Simulation summary

crystal	space group	system	functional	remark	result
BaSnAs	P2_1/m	-	DFT (LDA)	doubtful	density of electronic states g(E) within roughly 0.2 eV on either side of the Fermi level 0.586 states/eV per atom
TiMo	P4/nmm	fixed MoW cell	DFT-PBEsol	-	density of electronic states g(E) within roughly 0.2 eV on either side of the Fermi level 1.428 states/eV per atom; average electron speed at the Fermi level 3.333 10⁵ m/s